Computed values

Re solute at the Σ3 (112)[1-10] STGB in fcc Cu, one solute atom per 0.63 nm² / DFT-PBEsol (remark: only its sign in r2SCAN was checked against measurements) / Rice-Wang change in the work of separation per solute atom (negative if embrittling) (solute left where the cleavage finds it): 0.85 eV
Ti at the coincidence-site interface formed by Rh(111) and wurtzite-type AlN(000-1) with N termination, one solute atom per 0.75 nm², matched at 4:3 surface cells, rotated by 30°, AlN strained by -0.1% and -0.1% / DFT-PBEsol (remark: the same calculation in r2SCAN missed its lab check; an idealized interface, with no sites tried inside the AlN; includes a transfer of charge that parted faces wouldn't have) / Rice-Wang change in the work of separation per solute atom (negative if embrittling) (solute on the AlN fracture surface): -2.78 eV
platinum at the Mo(110)//bcc Ta(110) coincidence interphase boundary, one solute atom per 0.63 nm², matched at 9:8 surface cells, rotated by 19.5°, Ta strained by 1.1% and 1.1% / DFT-r2SCAN (remark: this method missed its lab check; an idealized interface, with no sites tried inside the Ta; an atom of the conductor has entered the other material) / Rice-Wang change in the work of separation per solute atom (negative if embrittling) (solute on the Ta fracture surface): -1.53 eV / change in the work of separation per area (solute on the Ta fracture surface): -0.39 J/m²
Cr at a Σ = 7 (321)[-111] symmetric tilt boundary in BCC Mo, one solute atom per 0.93 nm² / RPBE (remark: only its sign in r2SCAN was checked against measurements) / Rice-Wang change in the work of separation per solute atom (negative if embrittling) (solute at its most stable site on either fracture surface): 0.36 eV
In at the Cu(001)/TiN(001) coincidence interface, one solute atom per 0.83 nm², matched at 13:9 surface cells, rotated by 33.7°, TiN strained by 1.5% and 1.5% / DFT-PBEsol (remark: the same calculation in r2SCAN missed its lab check; an idealized interface, with no sites tried inside the TiN) / Rice-Wang change in the work of separation per solute atom (negative if embrittling) (solute on the Cu fracture surface): -0.58 eV
Zn at the Σ7 (0001) twist grain boundary in hcp Ru, one solute atom per 1.33 nm² / DFT-PBEsol (remark: only its sign in r2SCAN was checked against measurements) / Rice-Wang change in the work of separation per solute atom (negative if embrittling) (solute at its most stable site on either fracture surface): -0.73 eV
W substituting for Al at the coincidence interface of Al3Sc(111) with two sheets of graphene, one solute atom per 0.87 nm², matched at 3:16 surface cells, rotated by 30°, graphene strained by 1.8% and 1.8% / RPBE+D4 (remark: the same calculation in r2SCAN missed its lab check; an idealized interface, with no sites tried inside the graphene) / Rice-Wang change in the work of separation per solute atom (negative if embrittling) (solute on the Al3Sc fracture surface): 0.01 eV
Ga segregant at the coincidence interface between Cu(111) and β-Si3N4(0001), one solute atom per 0.50 nm², matched at 9:1 surface cells, rotated by 0°, Si3N4 strained by -0.3% and -0.3% / RPBE (remark: the same calculation in r2SCAN missed its lab check; an idealized interface, with no sites tried inside the Si3N4; the fracture surfaces are metastable; the conductor would break within itself first; holds only for this coverage, as the guest rebuilds the face; includes a transfer of charge that parted faces wouldn't have) / Rice-Wang change in the work of separation per solute atom (negative if embrittling) (solute on the Si3N4 fracture surface): -0.57 eV